First-principles data

At the r2SCAN+rVV10 level, CsSrRuCl6 (space group P312) shows a nearest neighbours (Ru–Cl) of 2.38 Å, a nearest neighbours (Sr–Cl) of 2.87 Å and a nearest neighbours (Cs–Cl) of 3.42 Å.